At the r2SCAN level, CsAs2F7 (space group C2/m) shows a formation enthalpy of -2.40 eV per atom.